- bare rutile-phase TiO2(110) slab, reaction Ti* + Hacac(g) → Ti(acac)* + H* (on O) at a top Ti atom (originally bonded to 5 O), 1.15 nm² slab cell: r2SCAN+rVV10 (remark: not checked against measurements; sensitive to the slab's thickness) reaction energy of the ligand's uptake -2.27 eV
- gas-phase dissociative electron attachment e⁻ + Al(acac)3 → Al(acac)2 + acac⁻, acac: acetylacetonato: r2SCAN-D4//ωB97X-D3(BJ) (remark: not checked against measurements) thermochemical threshold energy at 0 K 1.56 eV
- freestanding (001)-oriented ZrO2 thin film 6 cation layers thick, cut from the ferroelectric orthorhombic Pca2_1 phase, polar axis ∥ c, per 1×2 cell of 53 Å²: 2 OH⁻ on the positive face, 2 H⁺ on the negative face, 2 Al-for-Zr substitutions, 1 O vacancy, with Al in the surface cation layer at the positive end of the polarization: one-shot HSE06 on r2SCAN+rVV10 orbitals and geometries (remark: not checked against measurements; includes a lasting rearrangement of the host) solution energy (taking up corundum and giving off monoclinic ZrO2) 0.213 eV per Al
- α-cristobalite SiO2(101) surface with 4.9 single silanol groups per nm², Hf atom (in C7H12HfNS; bonded to N, 5 C and S, and to O of the surface) of the adsorbed product of the step O-Hf(C5H5)(NMe2)2* + H2S → O-Hf(C5H5)(NMe2)(SH)* + HNMe2 (earlier: HfCp(NMe2)3 binds at O-H and loses NMe2 as HNMe2), coverage = 0.61/nm2: r2SCAN ΔSCF on r2SCAN+rVV10 geometries (remark: not checked against measurements; the product may have lower forms; less sure for a transition metal in a compound) core-level Hf 4f7/2 binding-energy shift (relative to Hf bonded to 3 N and 5 C in gaseous HfCp(NMe2)3) 1.23 eV, initial-state part of the Hf 4f7/2 shift (relative to Hf bonded to 3 N and 5 C in gaseous HfCp(NMe2)3) 1.67 eV, final-state (screening) part of the Hf 4f7/2 shift (relative to Hf bonded to 3 N and 5 C in gaseous HfCp(NMe2)3) -0.44 eV
- zinc blende AlN with Y on 8.33% of the cation sites, stress-free, one quasi-random Al44Y4N48 cell: r2SCAN+rVV10 effective coordination number of Al 4.0, mean bond length of Al 1.901 Å, effective coordination number of Y 4.0, mean bond length of Y 2.187 Å, effective coordination number of N 3.8, mean bond length of N 1.908 Å
- Mg + V system (two neutral atoms in free space), state: lowest found, energy reference: free atoms: scalar-relativistic LDA (remark: not checked against measurements) interaction energy (1 Å apart) 62.91 eV, interaction energy (1.1 Å apart) 40.44 eV, interaction energy (1.2 Å apart) 26.33 eV, interaction energy (1.3 Å apart) 17.42 eV, interaction energy (1.4 Å apart) 11.70 eV, interaction energy (1.5 Å apart) 7.952 eV
- gas-phase dissociation SbMe2⁻ → SbMe + CH3⁻: ωB97M-V//ωB97X-D3(BJ) (remark: not checked against measurements) dissociation energy at 0 K 3.08 eV
- HfZrO4 (hafnium zirconate) (space group Pc, No. 7), vacancy on the O sublattice (V_O), polar orthorhombic phase, Hf and Zr in alternate (001) planes, charge -1, spin 1/2, on the O site with 2 Hf and 2 Zr at a mean 2.19 Å, about C1 symmetry, nucleus: O with 2 Hf at 2.11 to 2.23 Å and 2 Zr at 2.15 to 2.25 Å, 2.15 Å from the atom with the most spin: r2SCAN on HSE06 geometries (remark: in a test radical the isotropic part was over 25% off the all-electron value) isotropic ¹⁷O hyperfine coupling a -5.91 MHz, axial ¹⁷O hyperfine coupling b (A∥ = a + 2b) -2.30 MHz
- ferroelectric LiNbO3 (space group R3c), P on O's site: r2SCAN meta-GGA Bader charge of the P atom (defect charge +5) 2.20 e, Bader charge of the P atom (defect charge +3) 1.37 e, Bader charge of the P atom (defect charge -1) -1.01 e
- porous organosilicate glass (SiCOH) with a CH3:Si ratio of 2:3 (Si27C18O45H54 model), reaction Si-O + H2 → Si-H + H-O of one molecule with one Si-O bond, one bond chosen as representative, 1.61 Å long, coordination 4 O at the attacked Si and 2 Si at the leaving O, angle at that O 143°: rev-vdW-DF2 on r2SCAN+rVV10 geometries (remark: barely checked against measurements; the glass is a bond-switching model; probably about 0.2 eV too low, to judge by coupled cluster on molecules) transition-state energy (relative to the free gas and the empty glass) 2.61 eV, activation barrier (from the molecule's lowest state beside the bond) 2.69 eV
- AlN(0001) with a 3:4 ratio of adsorbed F to top-layer Al, Cl atom (bonded to Hf; one of 2 alike) of intact adsorbed HfCl4, coverage = 1.00/nm2: r2SCAN+rVV10 (remark: the slab has an unscreened polarization field; a bond of the surface opens) bond length Cl-Hf 2.29 Å, height above the adsorbate-free surface's top heavy atom 2.9 Å
- [MoOF4(H2O)] = [MoOF4(OH)]⁻ + H⁺ in aqueous solution: DLPNO-CCSD(T)/CBS//B3LYP-D4 plus ωB97M-V/SMD solvation with no outer waters and a literature proton hydration energy (remark: the same calculation in ωB97M-V/SMD missed its lab check; the method's mean absolute error on like measurements is 4.4 log units) pKa at 25 °C -2.2
- bare W(100), one impact of a neutral 15 eV He atom, incident along the normal, on a line that passes 1.87 Å from W at the top and 1.94 Å from W at the top, slab at 0 K: r2SCAN molecular dynamics (remark: not checked against measurements; one trajectory, not a mean) kinetic energy of the reflected He 13.78 eV, share of its energy that the reflected He keeps 91.9 %, exit angle of the reflected He (from the normal) 18 degrees, scattering angle of the reflected He (from its incident direction) 162 degrees
- Ti (space group P63/mmc), Mn on Ti's site: optB86b-vdW on r2SCAN geometries (remark: not checked against measurements) solution energy (against bulk Mn) 0.38 eV
- gaseous BH3(NCMe), name: (acetonitrile)trihydridoboron: ωB97X-D3(BJ) zero-point energy 2.113 eV
- Ta(NH2)F4* dissociation to Ta(NH)F4* + H* over ε-TaN(10-11) with N termination: harmonic transition-state theory on RPBE//rev-vdW-DF2 log10 of the forward rate constant in s⁻¹ (200 °C) -5.3, log10 of the forward rate constant in s⁻¹ (300 °C) -2.1, log10 of the forward rate constant in s⁻¹ (400 °C) 0.1, log10 of the backward rate constant in s⁻¹ (300 °C, per site at unit coverages) -9.1
- N substituting for one Si atom at a depth of 5.6 Å in Si-terminated ZrSi2(021), axes c < a < b: rev-vdW-DF2 (remark: this method missed its lab check on pure metals) substitution energy (N taken from gaseous NH3 minus 3/2 H2, Si returned to solid Si) 2.26 eV
- polar orthorhombic (Pca21) HfO2 with Cd on 6.25% of the cation sites and compensating vacancies on 3.12% of the O sites, stress-free, one quasi-random Hf30Cd2O62 cell, uniform polarization reversal with the polar and spacer layers swapping roles: HSE06 on r2SCAN+rVV10 geometries computed band gap (at the transition state) 4.94 eV
- As dangling bond with mixed Al/Ga/In back bonds (one of each) near the As-terminated In0.5Ga0.5As(001)/Al2O3 interface, 1.1 Å into the In0.5Ga0.5As from its upper (001) interface with Al2O3, arsenic-terminated (interface 1): TASK (remark: one site in one model; shallow levels aren't counted) stable charge with the Fermi level at the VBM of In0.5Ga0.5As 1 e, stable charge with the Fermi level at the CBM of In0.5Ga0.5As -1 e
- reaction Ru(C2H5)Cp(CO)2* + O* → Ru(C2H4)Cp(CO)2* + OH* on Ru(0001): optB88-vdW//rev-vdW-DF2 (remark: the same calculation in rev-vdW-DF2 missed its lab check) activation barrier from the separately adsorbed reactants 1.74 eV
- monoclinic HfO2 (space group P21/c), F on O's site next to a vacancy of O, in its lowest form at each charge: r2SCAN meta-GGA (remark: the pair may not be bound; not checked against measurements) transition level above valence band (+3/+2) 2.69 eV, pressure coefficient of the transition level's height above the valence band (+3/+2) -13 meV/GPa, pressure coefficient of the transition level's depth below the conduction band (+3/+2) 18 meV/GPa
- amorphous InGaZnO4, O atom (bonded to 2 In and 1 Zn; 3.02 Å from the defect) at an O vacancy holding one H (charge -1; as H on metal; the missing O was bonded to 2 In and 2 Zn; nearest metals In at 2.0 Å, Zn at 2.0 Å, In at 2.5 Å, Zn at 2.8 Å and Ga at 3.6 Å): LAK on r2SCAN geometries (remark: such values missed their lab check; a learned potential made the glass; it may ionize in a larger cell; metals trap two of the electrons, and in HSE06 such forms are almost never as stable as charge +1) quadrupole coupling C_Q of ¹⁷O 3.63 MHz
- gas-phase reaction cyclo[CH(SiCl3)CHCHCHCH] → Cp + SiCl3: a collision-limit estimate on r2SCAN-D4//PBE0-D3(BJ) with Lindemann falloff (remark: not checked against measurements) log10 of an upper bound on the rate constant in s⁻¹ (300 °C, in 100 Pa of N2) -6.0
- reaction HNC(g) + e⁻ → NH(g) + C⁻(g), parent molecule: hydrogen isocyanide: ωB97M-V//ωB97X-D3(BJ) (remark: not checked against measurements) thermochemical threshold energy at 0 K 7.81 eV
- clean (111) facet of Cu, reaction C5H4N* + H2 → pyridine + H* at a full inhibitor layer of pyridine (bound by pyridine → C5H4N* + ½ H2; 4.7 per nm²), 1.48 nm² supercell, gas pressure 10 Pa: transition-state theory on optB88-vdW//r2SCAN+rVV10 (remark: r2SCAN+rVV10 missed its lab check on layers' densities and losses) log10 of the net rate per site in s⁻¹, ignoring competing reactions (150 °C) -7.6, log10 of the net rate per site in s⁻¹, ignoring competing reactions (250 °C) -5.6, log10 of the net rate per site in s⁻¹, ignoring competing reactions (350 °C) -4.2, log10 of the net rate per site in s⁻¹, ignoring competing reactions (450 °C) -3.2
- Cd + Re system (two neutral atoms in free space), lowest-lying state found, classical elastic scattering, repulsive part of the interaction, vs. relative kinetic energy: scalar-relativistic r2SCAN (remark: not checked against measurements) momentum-transfer cross section (at 100 eV) 5.42 Å², momentum-transfer cross section (at 300 eV) 3.48 Å², momentum-transfer cross section (at 1000 eV) 2.03 Å², momentum-transfer cross section (at 3000 eV) 1.15 Å²
- indium zinc oxide (amorphous, 1 In per 5 Zn), Zn atom (neighbours O at 1.94, 1.96, 1.96 and 2.14 Å; nearest metal Zn at 2.82 Å; 1.97 Å from the defect) at an O vacancy (charge +1; the missing O was bonded to 2 In and 2 Zn; nearest metals Zn at 2.0 Å, In at 2.3 Å, Zn at 2.5 Å, In at 2.9 Å and Zn at 3.3 Å): HSE06 on r2SCAN geometries (remark: a learned potential made the glass; it may ionize in a larger cell; this form is never the stable one in HSE06) net s spin on the atom (in its PAW sphere) 0.014 electrons, net p spin on the atom (in its PAW sphere) 0.013 electrons, net d spin on the atom (in its PAW sphere) 0.006 electrons
- fluorinated wurtzite ZnO(10-10), with 11.9 F per nm², surface F atom (bonded to 2 Zn; level with the surface's top heavy atom; one of 4 alike): r2SCAN on r2SCAN+rVV10 geometries (remark: the surface is metastable, as it has a lower form) Bader charge of F (ground state) -0.73 e, Bader charge of F (with the core hole, counting its charge) 0.00 e
- Si(111), with one Cl on each top Si atom, then modified (Cl replaced by F: 5.2 per nm²), recoil ejection of F from the surface, kick along the outward normal to the F atom, which has 1 F-Si bond to the surface and lies 0.45 Å below the highest atom, 1.15 nm² cell at 0 K: r2SCAN molecular dynamics (remark: not checked against measurements) outward kinetic energy left to the F once it has escaped (estimated after a recoil of 6.719 eV) 0.10 eV, outward kinetic energy left to the F once it has escaped (estimated after a recoil of 8.322 eV) 2.05 eV
- aqueous-phase conversion of [Fe(H2O)6]³⁺ to [Fe(C2H2O2S)(H2O)4]⁺ by uptake of C2H2O2S²⁻ and loss of 2 H2O, ligand, in any protonation state: thioglycolate: PBE0-D3(BJ)/SMD//B3LYP-D4 with no outer waters (remark: the same calculation in ωB97M-V/SMD missed its lab check; the method's mean absolute error on like measurements is 8.8 log units; a ligand is largely a radical, so the oxidation state is only formal) log10 of the binding constant at 25 °C 44.1
- gas-phase dissociative electron attachment e⁻ + AlH2(NEt2) → AlH(NEt2)⁻ + H: r2SCAN-D4//ωB97X-D3(BJ) (remark: not checked against measurements) thermochemical threshold energy at 0 K 2.52 eV
- MgO (magnesium monoxide) (space group Fm-3m, No. 225), sheared along [1-10] on (111), cell otherwise free to relax: r2SCAN meta-GGA true shear stress (at 1.4% shear strain) 1.73 GPa, true shear stress (at 3.5% shear strain) 4.29 GPa, true shear stress (at 7% shear strain) 8.32 GPa, true shear stress (at 10.5% shear strain) 11.9 GPa, true shear stress (at 14% shear strain) 14.8 GPa